According to PBE, Cs3PO4 (space group Pmmn, orthorhombic) has a density of 4.45 g/cm³, an energy above competing phases of 13 meV/atom and a cohesive energy of 4.38 eV/atom.
According to PBE, In3CuSc4 (space group Im-3m, cubic) has a density of 5.67 g/cm³, an energy above competing phases of 56 meV/atom, a cohesive energy of 3.73 eV/atom and a states at Fermi level of 0.96 per eV per atom.
At the r2SCAN level, LuHgSn (space group P-62m) shows a density of 11.13 g/cm³, an energy above competing phases of 138 meV/atom, a cohesive energy of 3.01 eV/atom and a states at Fermi level of 0.68 per eV per atom.
At the r²SCAN+U level, TiVCl6 (space group R3) shows a density of 2.78 g/cm³ and an energy above competing phases of 50 meV/atom.